Computed values

The band of the bend of SiH bonded to Ru and three Si (the higher in wavenumber of 2 such; one mode per cell) at the reacting site after the step Si-H* + RuCp2 → Si-Ru(C5H5)* + CpH on Si(100)-(2×1):H with one H bonded to each Si of every dimer (lateral cell size 1.2 nm²) was studied in PBEsol (remark: not checked against measurements; the product may have lower forms), where its infrared band strength per cell for out-of-plane polarisation equals 13 km/mol. Within rev-vdW-DF2, the band of the Si-O stretch of OH bonded to Si (mixed with the bend of OH bonded to Si; motion of the slab's own bonds; one mode per cell) at the reacting site before the step Hf-O-H* + SiH3(NiPr2) → Hf-O-SiH3* + HNiPr2 (earlier: HfCl4 binds at O-H and loses Cl as HCl, then H2O replaces the grafted group's Cl with OH, releasing HCl (three times)) on OH-terminated α-cristobalite SiO2(101) with 4.9 single Si-OH groups per nm² (lateral cell size 1.6 nm²) (remark: not checked against measurements) is found to have an infrared band strength per cell for out-of-plane polarisation of 55 km/mol.